Calculated properties

* dimerized Si$_{0.5}$Ge$_{0.5}$(100)-(2×1) with all dimer atoms singly capped by hydrogen, etch step (*Si)SiH3 → *SiH + SiH2(g) (SiH2 leaving; once the site has reacted with 2 H2), the Si atom with initial neighbours H 1.48 Å, H 1.49 Å, H 1.49 Å, Si 2.35 Å, cleaving both its 1.48 Å and its 2.35 Å bond, 1.22 nm² slab cell: HSE06-D3(BJ)//r2SCAN+rVV10 with a CCSD(T) cluster correction (remark: r2SCAN+rVV10 missed its lab check on barriers; a lower path may exist; may include the relief of strain in an etched pit; no saddle was found; one random arrangement of the alloy) activation energy E$_{a}$ 2.66 eV
* perovskite PbTiO3 with 2 Zr for Ti in 8 formula units, one quasi-random cell, stress-free, space group P4mm: r2SCAN+rVV10 (remark: not checked against measurements; functionals give different forms of the perovskite cell) effective coordination number of Zr 5.6, maximum Zr displacement from the ideal position 0.31 Å, mean bond distance around Ti 1.904 Å, min. Ti bond length 1.753 Å, effective coordination number of Ti 4.6, maximum Ti displacement from the ideal position 0.37 Å
* NiSi (Pnma), Be migration by the vacancy mechanism, on Si's site, paired with a vacancy of Si, axes b < a < c: DFT-r2SCAN Bader charge on Be at the saddle point 1.53 e, magnetic moment of Be at the transition state 0 μ_B, relaxation volume at the saddle point -5.2 Å3, closest Be-Ni contact in the saddle-point configuration 2.05 Å, closest Be-Si contact in the saddle-point configuration 2.15 Å
* am-Ga$_{2}$O$_{3}$, O atom (bonded to 3 Ga; 2.49 Å from the defect) at interstitial H (charge -1; as a hydroxyl; nearest metals Ga at 2.3 Å, Ga at 2.5 Å, Ga at 2.7 Å, Ga at 2.8 Å and Ga at 3.0 Å): DFT-r2SCAN (remark: not checked against measurements; a learned potential made the glass; metals trap two of the electrons; includes a lasting rearrangement of the glass; without the cell's charged background, about 0.2 eV higher per unit of positive charge; with the core hole its sign may differ) initial-state O 1s core-level shift (CLS) from the mean O binding energy in the defect-free film -0.18 eV, initial-state contribution to the O 1s binding energy shift, referenced to the same atom with no defect present 0.23 eV
* Si, C-Sb pair (C$_\text{Si}$–Sb$_\text{Si}$), net magnetization 0 μB (q = +1), 1 μB (q = 0): HISS (remark: the pair isn't bound at some charges) total mass-weighted distortion ΔQ (+1/0) 2.53 amu^½ Å, largest shift in atomic position between the relaxed +1 and 0 charge states 0.40 Å
* the reaction Al(CH3)3F* + MoF5* → Al(CH3)2F* + Mo(CH3)F5* on Mo(111): optB88-vdW//rev-vdW-DF2 (remark: this method puts whole depositions too far uphill) ΔE of reaction with adsorbates at infinite separation -0.58 eV
* monoclinic ZrO$_{2}$ (#14), Si-Si pair (Si$_\text{Zr}$–Si$_\text{Zr}$), charge -1, spin 1/2, about C1 symmetry, nucleus: O with 1 Si at 1.81 Å and 3 Zr at 2.19 to 2.29 Å, 2.21 Å from the atom with the most spin: DFT-HSE06 (remark: this charge is never the stable one) ¹⁷O principal hyperfine coupling constant (smallest in magnitude) -0.24 MHz, ¹⁷O principal hyperfine coupling constant (middle by magnitude) -1.84 MHz, largest-magnitude principal value of the ¹⁷O hyperfine tensor -9.56 MHz, core-polarization contribution to the ¹⁷O isotropic hyperfine coupling constant 0.27 MHz
* the reaction Hf(NH3)I2* → Hf(NH3)I* + I* on Hf/N-terminated HfN(100): harmonic transition-state theory on optB88-vdW//rev-vdW-DF2 (remark: the same calculation in rev-vdW-DF2 missed its lab check on barriers) decadic logarithm of the forward rate coefficient in s⁻¹ at 200 °C 8.9, decadic logarithm of the forward rate coefficient in s⁻¹ at 300 °C 9.6, decadic logarithm of the forward rate coefficient in s⁻¹ at 400 °C 10.1